CoSi2(111) (bare, Si-Co-Si termination), surface Co atom (bonded to 7 Si, and to C of the adsorbate; 0.4 Å below the adsorbate-free surface's top heavy atom) beside reacted CF3 (split into CF2 (on Co and Si) and F (on Si)), coverage 0.91 per nm²; r2SCAN ΔSCF on r2SCAN+rVV10 geometries (remark: its lab check passed, but had no case like this; its calibration, in a metal, may not carry over; other products may be lower); E_B(Co 2p3/2) (E_F = 0, calibrated to one experimental line): 778.51 eV
bare (0001)-oriented cobalt surface, surface Co atom (bonded to 9 Co, and to 2 C of the adsorbate; 0.1 Å above the adsorbate-free surface's top heavy atom) beside intact adsorbed hexafluorobutadiene, coverage 1.19 per nm²; r2SCAN ΔSCF on r2SCAN+rVV10 geometries (remark: its lab check passed, but had no case like this; its calibration, in a metal, may not carry over; about the mean of a spin-split line); E_B(Co 2p3/2) (E_F = 0, calibrated to one experimental line): 778.52 eV
H-covered Ru(0001) (θ = 1 ML, fcc sites), Co atom (in C3H2CoNO4; bonded to H, 3 C and N, and to Ru of the surface) of reacted Co(CO)3(NO) (turned into C3HCoNO4 (with H from the slab, on H and Ru)), coverage 0.99 per nm²; PBEsol ΔSCF on r2SCAN+rVV10 geometries (remark: its lab check passed, but had no case like this; its calibration, in a metal, may not carry over; other products may be lower; less sure for a transition metal in a compound); E_B(Co 2p3/2) (E_F = 0, calibrated to one experimental line): 780.07 eV